Computed values

| Crystal | Symmetry | System | Theory | Result |
|---|---|---|---|---|
| Cs2KSmCl6 | Fm-3m | p-type transport | r2SCAN + spin-orbit coupling | Seebeck coefficient (1e+18 cm⁻³ doping, 300 K) 748 uV/K; Seebeck coefficient (1e+19 cm⁻³ doping, 300 K) 550 uV/K; Seebeck coefficient (1e+20 cm⁻³ doping, 300 K) 351 uV/K; Seebeck coefficient (1e+21 cm⁻³ doping, 300 K) 154 uV/K |
| CuGa2AsSe2 | I-4m2 | T/K = 600 | r²SCAN | third- to second-order force ratio F3/F2 in percent at classical thermal displacements 27; percentage share of four-phonon interactions in the scattering of heat-conducting phonons 23; coherences' conductivity κC as a percentage of total lattice thermal conductivity 4 |